First-principles data

At the DFT-r2SCAN level, MgBeSe2 (P3m1) shows a lattice parameter a of 3.904 Å, a c-axis lattice parameter of 6.543 Å, a crystal density of 3.677 g/cm³, an average distance from each atom to its closest neighbor of 2.321 Å and a smallest interatomic separation of 2.218 Å. According to DFT (LDA), the (110) surface of MgYScAl (F-43m) (5.0 Å film) (remark: doubtful: it includes the strain energy of another functional's geometry) has an E_surf of 1.40 J/m2. At the DFT-HSE06 level, a substitutional Re impurity at the Mo site (Re_Mo) in ZrWMo2S8 (P-6m2) (1-in-6 replacement) (remark: doubtful: it includes the strain energy of another functional's geometry) shows a substitution energy E_sub of 1.68 eV. At the DFT-HSE06 level, Ti8N3O (C2/m) shows a D(E) averaged from about 0.4 eV below to about 0.4 eV above E_F of 0.486 states/eV per atom. According to optPBE-vdW, a substitutional Ta impurity at the Nb site (Ta_Nb) (6-fold site) in Nb3Si2 (P4/mbm) (1-in-18 replacement) has a D(E) averaged from about 0.4 eV below to about 0.4 eV above E_F of 0.595 states/eV per atom. According to MS0, the (11-20) surface of SrPt2Si (P6222) (4.1 Å film) has a work function Φ of 3.06 eV. At the r2SCAN+D3(BJ) level, CaSn2S5 (Pmmn) shows a lattice parameter a of 3.813 Å, a b-axis lattice constant of 17.39 Å and a c-axis lattice parameter of 6.461 Å. At the DFT-HSE06 level, CsLiCd3O4(010) (Cm) (7.5 Å thick layer) (remark: doubtful: it includes the strain energy of another functional's geometry) shows an E_surf of 0.68 J/m2.